Computed values

Task: estimate the DFT (r2SCAN) result for an O atom (bonded to 2 In and 1 Zn; 2.42 Å from the defect) at an O vacancy (charge +2; the missing O was bonded to 1 In, 1 Ga and 1 Zn; nearest metals In at 2.2 Å, Zn at 2.2 Å, Ga at 2.8 Å, Zn at 3.1 Å and In at 3.5 Å) in InGaZnO4 in a low-density amorphous state at 5.24 g/cm³ (remark: such values missed their lab check; a learned potential made the glass; includes a lasting rearrangement of the glass).
Answer: ¹⁷O quadrupolar coupling constant C_Q -5.23 MHz and EFG asymmetry parameter η 0.69

Q: What does r2SCAN+rVV10 give for MoO2Cl2 adsorbed on a full inhibitor layer of butanethiol (bound by BuSH + OH* → C4H9S* + H2O; 4.1 per nm²), less one molecule per cell, on amorphous WO3 slab with a surface OH density of 4.1 per nm², modeling the native oxide on tungsten (A = 1.46 nm² per cell) (remark: one patch of a glass that a learned potential made)?
A: The shortest molybdenum–oxygen distance, from the molecule to the surface is 2.23 Å, the height of the precursor Mo atom above the topmost heavy atom of the undisturbed layer is -2.1 Å and the q_Bader of the adsorbed molecule is -0.08 e.

Task: estimate the transition-state theory on rev-vdW-DF2//r2SCAN+rVV10 result for tricarbonyl(trimethylenemethane)ruthenium adsorbed on amorphous SiO2 surface with an OH density of 4.1 nm⁻² (surface cell area 1.45 nm², p = 10 Pa) (remark: not checked against measurements; one patch of a glass that a learned potential made; the reference surface relaxed to a lower form; the slab has a lower form).
Answer: base-10 logarithm of the equilibrium fractional coverage of the intact adsorbate at 250 °C, without reactions -7.6

Task: estimate the DFT (PBEsol) result for a single Rh adatom on Rh(111) with a 3:1 Rh:Ge mixed surface layer (remark: the added element's arrangement is assumed).
Answer: shortest interatomic distance to Rh at the top of the lowest hopping barrier 2.39 Å, vertical distance above the clean surface's outermost atom at the saddle of the minimum-barrier hop 1.86 Å, Bader charge at the saddle point for the most favorable hop -0.03 e and magnitude of the adatom's Hirshfeld spin moment at the transition state of the lowest-barrier hop 0.00 μ_B

Q: What does PBE0-D3(BJ) give for gaseous OsCp2?
A: The distance from the central Os to the ligand C atom is 2.174 Å, the q_IAO of the central Os is 0.61 e and the Bader partial charge on the Os centre is 0.72 e.

Task: estimate the hybrid DFT (HSE06) result for Mn on the Si site in 4H-carborundum (4H polytype, charge +1, spin 1, on the hexagonal site of Si, about C3v symmetry, nucleus: C with 3 Si at 1.90 Å and 1 Mn at 1.92 Å, 1.92 Å from the atom with the most spin, mean of 4 alike) (remark: may be spin-contaminated).
Answer: smallest-magnitude principal component of the carbon-13 HFC tensor -23.2 MHz, intermediate-magnitude principal value of the ¹³C hyperfine tensor -23.5 MHz, principal ¹³C hyperfine coupling constant of largest magnitude -41.3 MHz and core-polarization correction to the ¹³C Fermi-contact hyperfine coupling 10.9 MHz

Task: estimate the RPBE result for a single Co adatom on Cu(111) with Al in a quarter of its top layer (remark: the same calculation in r2SCAN+rVV10 missed its lab check on metal adatoms; the added element's arrangement is assumed).
Answer: adsorption energy referenced to the isolated gas-phase atom (negative if bound) -2.490 eV

Q: What does hybrid DFT (HSE06) give for TiIrGe (Pnma, No. 62) (r2SCAN cell and atomic positions, with c > a > b)?
A: The a-axis ρ₀λ figure of merit in the constant-mean-free-path approximation is 24.5 ×10⁻¹⁶ Ω m², the resistivity–mean free path product for transport along b, constant-λ approximation is 18.0 ×10⁻¹⁶ Ω m², the resistivity–mean free path product for transport along c, constant-λ approximation is 12.5 ×10⁻¹⁶ Ω m² and the ratio λ/⟨σ⟩ of mean free path to direction-averaged conductivity (constant λ) is 17.0 ×10⁻¹⁶ Ω m².

Q: What does HISS give for a complex of Ge at a substitutional site and a C vacancy in cubic diamond (carbon) (overall spin moment 1 μB when the defect charge is -1, 0 μB when it is -2) (remark: such values missed their lab check)?
A: The Eem^vert (e⁻ capture, initial q = -1) is 2.94 eV, the vertical absorption energy for exciting an electron from the defect at charge -2 to the conduction band is 3.09 eV, the classical (Franck-Condon) emission energy for radiative hole capture at charge -2 is 2.93 eV and the vertical optical ionization energy, hole to the valence band, initial charge state -1 is 3.08 eV.

Task: estimate the r2SCAN+rVV10 with HSE06 band edges result for interstitial Li in 2H-WS2 (P63/mmc) (remark: a lower state may be missing).
Answer: most positive stable charge state 1 e and q_min (lowest stable charge state) 0.00 e

Q: What does CCSD(T)//ωB97X-D3(BJ) give for gaseous GaMeEt (name: ethyl(methyl)gallium) (remark: not checked against measurements)?
A: The vertical ionisation energy (VIE) is 6.88 eV, the IE_ad is 5.89 eV, the vertical EA is 0.71 eV, the adiabatic EA is 1.08 eV and the vertical detachment energy (VDE) of the anion is 1.35 eV.

Task: estimate the detailed balance with unit sticking on RPBE//rev-vdW-DF2 result for NiO* on Ni(111) (remark: the same calculation in rev-vdW-DF2 missed its lab check on binding energies).
Answer: log10 of the rate constant for desorption in s⁻¹ at 200 °C -15.8, log10 of the rate constant for desorption in s⁻¹ at 300 °C -10.2 and log10 of the rate constant for desorption in s⁻¹ at 400 °C -6.2

Task: estimate the HSE06-D3(BJ)//r2SCAN+rVV10 with a ωB97M-V cluster correction result for the etch step H(g) → H (on the site's neighbour Si), with none of the surface's bonds parted (the first reaction of H• near the Si-Si back bond of (*Si)2SiH2; once the site has reacted with 1 H2) on H/Si0.5Ge0.5(100)-(2×1) at a coverage of one H on each dimer atom (at a site with one Si that starts bonded to Si at 2.35, Si at 2.36, Si at 2.39 and Ge at 2.41 Å, 1.22 nm² cell) (remark: not checked against measurements; one random arrangement of the alloy).
Answer: reaction energy ΔEr (product relative to isolated reactants) -0.59 eV

Task: estimate the transition-state theory on optB88-vdW//r2SCAN+rVV10 result for the reaction MoCl5 → MoCl4* + Cl* at a full inhibitor layer of butylphosphonic acid (bound by BuPO3H2 → PC4H10O3* + ½ H2; 5.7 per nm²), less one molecule per cell, on clean (0001) surface of ruthenium (surface cell area 1.57 nm², p = 10 Pa) (remark: not checked against measurements; each molecule is taken to wait as the bound ion; from a constrained structure, not a true saddle; includes a rearrangement of the surface; its electronic state is in doubt; other bonds change too; the adsorbed precursor is ionized, so this holds only at about one per cell; the inhibitors move aside, over an unknown barrier; the reference layer relaxed to a lower form; the top may be a constrained point on the way into the layer; with estimated vibrations).
Answer: common logarithm of the net per-site reaction rate in s⁻¹ at 250 °C, competition from other reactions ignored -11.4, common logarithm of the net per-site reaction rate in s⁻¹ at 400 °C, competition from other reactions ignored -6.2 and common logarithm of the net per-site reaction rate in s⁻¹ at 550 °C, competition from other reactions ignored -4.5

Q: What does DFT (PBEsol) give for layered hexagonal (held flat) GaN with Ca on 12.5% of the cation sites and Ti on 12.5% of the cation sites (stress-free, one quasi-random Ga36Ca6Ti6N48 cell) (remark: not checked against measurements)?
A: The ΔE vs. wurtzite (B4) is 277.4 meV per formula unit.

Q: What does r2SCAN-D4//ωB97X-D3(BJ) give for gaseous GaHEt2 (name: diethylhydridogallium) (remark: this method's mean absolute error is over its lab check's limit)?
A: The vertical ionisation energy (VIE) is 8.71 eV.

Q: What does DFT (r2SCAN) give for Co diffusion via vacancies in hafnium metal (P6_3/mmc, No. 194) (substitutional on the Hf site, paired with V_Hf) (remark: this method missed its lab check on differences between solutes; a lower path may be missing; may be too low, as another hop didn't converge)?
A: The Ea for diffusion, equilibrium cv is 3.26 eV and the Q at fixed vacancy concentration is 0.74 eV.

Task: estimate the ωB97M-V//ωB97X-D3(BJ) result for the gas-phase dissociation SiCpMe3⁺ → SiCpMe2⁺ + CH3 (remark: not checked against measurements).
Answer: dissociation energy at 0 K 1.64 eV

Q: What does r2SCAN on r2SCAN+rVV10 geometries give for one CO2 molecule in organosilicate glass (SiCOH) with CH2 as a quarter of its bridges (modelled as Si32C16O48H32) (remark: not checked against measurements; the glass is a bond-switching model)?
A: The E_sol (most stable site, vs. free gas, < 0 if bound, median of 5 cells) is -0.17 eV.

Q: What does DFT (r2SCAN) give for the symmetric Σ17(223)[1-10] tilt boundary in face-centered cubic aluminum (remark: this method missed its lab check)?
A: The EGB is 0.526 J m-2 and the interface excess volume per area is 0.35 Å.

Q: What does r2SCAN+rVV10 give for Cd-doped wurtzite ZnO with Cd on 33.3% of cation sites (fully relaxed Zn32Cd16O48 supercell, one special quasi-random structure) (remark: not checked against measurements)?
A: The static k value perpendicular to the c-axis at fixed strain is 10.07 and the low-frequency dielectric constant for E ∥ c, clamped cell is 10.90.

Task: estimate the transition-state theory on HSE06-D3(BJ)//r2SCAN+rVV10 result for the reaction O-H* + Hf(NEtMe)4 → O-Hf(NEtMe)3* + HNEtMe (Hf(NEtMe)4 = tetrakis(ethylmethylamido)hafnium) at a full inhibitor layer of (dimethylamino)trimethylsilane (bound by SiMe3(NMe2) + H* → SiC3H9* + C2H7N; 2.5 per nm²) on amorphous HfO2 surface with an OH density of 6.7 nm⁻² (surface cell area 1.19 nm², p = 10 Pa) (remark: not checked against measurements; a surface atom is drawn up, over an unknown barrier; from a constrained structure, not a true saddle; one patch of a glass that a learned potential made; other bonds change too; the top may be a constrained point on the way into the layer; with estimated vibrations).
Answer: common logarithm of the net per-site reaction rate in s⁻¹ at 150 °C, competition from other reactions ignored -14.6, common logarithm of the net per-site reaction rate in s⁻¹ at 250 °C, competition from other reactions ignored -13.2 and common logarithm of the net per-site reaction rate in s⁻¹ at 350 °C, competition from other reactions ignored -12.2

Task: estimate the HSE06 on r2SCAN+rVV10 geometries result for Pca2₁ HfO2 with 6.25% Ce on the cation sites (Hf30Ce2O64 SQS supercell, one configuration, matched to the polar phase's (001) plane at -2% biaxial strain, own lowest-energy orientation) (remark: not checked against measurements).
Answer: highest occupied energy level vs. that of the ferroelectric Pca2_1 film, aligned on the anions -0.04 eV and conduction band minimum relative to that of the polar Pca21 film (aligned at the anions) -0.14 eV

Q: What does r2SCAN+rVV10 give for Si2Cl6 adsorbed on the clean m-ZrO2(-111) surface (associative (non-dissociative) adsorption at 0.75 nm⁻²) (remark: at best metastable, as a reacted form is lower in r2SCAN+rVV10)?
A: The net Bader charge of the adsorbate is 0.05 e and the vacuum level shift ΔE_vac due to adsorption is 0.78 eV.

Q: What does optB88-vdW//rev-vdW-DF2 give for the reaction NH3* + F* → NH2* + HF* on Si-terminated C49-TiSi2(021) (axes a < c < b) (remark: not checked against measurements)?
A: The ΔE of reaction with adsorbates at infinite separation is 0.49 eV.

Q: What does ωB97M-V//ωB97X-D3(BJ) give for the gas-phase dissociation InCpMe⁻ (rearranged) → InCp⁻ (rearranged) + CH3 (remark: not checked against measurements)?
A: The dissociation energy at 0 K is 2.27 eV.

Q: What does B3LYP-D4/C-PCM give for the second transition state in the aqueous cleavage of the Si-O bond of Si(OH)2-O in the ring Si(OH)2O(Si(OH)2O)2 (a cluster model of strained SiO2) by OH⁻ (3 further explicit waters, etchant at 1 mol/L, associative path; at this point: Si-O breaks)?
A: The interatomic distance r(Si-O) for the bond to the departing group is 2.183 Å and the modulus of the imaginary frequency ωi is 158 cm⁻¹.

Task: estimate the rev-vdW-DF2 result for XeF2 adsorbed on bare Co(0001) (coverage 1.19 per nm², reacted: split into Xe (unbound) and 2 × F (on Co), 2 Xe-F bonds opened) (remark: the same calculation in r2SCAN+rVV10 missed its lab check).
Answer: reactive adsorption energy from the gas (negative if exothermic) -5.06 eV

Task: estimate the a collision-limit estimate on ωB97M(2)//PBE0-D3(BJ) result for the gas-phase reaction GaCl2(NHiPr) → GaCl2 + NHiPr (remark: not checked against measurements).
Answer: upper-bound log10 k(p→∞) at 200 °C, with k in s⁻¹ -18.6, upper-bound log10 k(p→∞) at 300 °C, with k in s⁻¹ -11.8 and upper-bound log10 k(p→∞) at 400 °C, with k in s⁻¹ -7.1

Q: What does DFT (LDA) give for wurtzite Al0.75Sc0.25N:Si with 6.25% cation-site substitution and 2.08% of cation sites vacant for charge compensation ((0001) growth plane, -3% biaxial strain, disorder represented by a single quasi-random Al32Sc12Si3N48 supercell) (remark: the same calculation in r2SCAN+rVV10 missed its lab check)?
A: The basal-plane high-frequency permittivity ε∞,11, 3 ∥ c is 5.15 and the ion-clamped dielectric constant parallel to c is 5.42.

Q: What does PBEsol ΔSCF on r2SCAN+rVV10 geometries give for an O atom (bonded to 3 W of the surface) of reacted N2O (split into N2 (on W) and O (on W)) on pristine tungsten (110) substrate (adsorbate coverage of 0.88 per nm²) (remark: not checked against measurements; other products may be lower)?
A: The O 1s CLS vs. N-bonded O in gas-phase N2O (WF of the adsorbate-free surface added) is -6.10 eV.

Q: What does r2SCAN+rVV10 with HSE06 band edges give for Co on W's site in 2H-WSe2 (P63/mmc) (in the growth that favours it most, with chemical potentials relative to the elements of -0.26 eV for Co and -0.95 eV for W) (remark: the defect may not keep this charge in a larger cell; not checked against measurements)?
A: The formation energy (charge +2, Fermi level at VBM) is 2.64 eV.